When rhombohedral Ca2SnP2Cl2 in R-3m, No. 166 is calculated with PBE, the volume per atom is 26.6 Å3/atom.